[DFT (r2SCAN)] B11 AgZr (P4/nmm) (remark: doubtful): phonon-limited resistivity along the c axis at 300 K = 18.14 uOhm cm, electron-phonon coupling constant λ = 0.281